Calculated properties

| Formula | Space group | Case | Method | Result |
|---|---|---|---|---|
| Mg3 S4 Se2 Sn3 | P2/m | superlattice, 1/1 stacking | MACE-MPA-0 (machine-learned potential) | bulk modulus 43 GPa |
| Li2 Te4 Zn3 | P-43m | - | HSE06@PBE | calculated band gap 2.4 eV |
| Ge1 Ni2 Si1 Ti2 | R3m | superlattice, 2/2 stacking | PBEsol | volume 14 Å³ per atom |
| Bi1 S1 Sb1 Te2 | - | two-dimensional crystal | optB88-vdW | electron affinity 4.4 eV |
| LiAlPBr | P63mc | - | PBEsol | density of states within about 0.4 eV of the Fermi level 0.351 states/eV per atom |
| ZrTaSi2 | Pmn21 | - | PET-MAD-S 1.6 (machine-learned potential) | bulk modulus 166 GPa |
| MnAlSi | P4/nmm | - | PBEsol | volume 14 Å³ per atom |
| H1 Si3 | - | two-dimensional crystal, bilayer, 180° twist, H above a hollow site | rev-vdW-DF2 | calculated band gap 0.9 eV |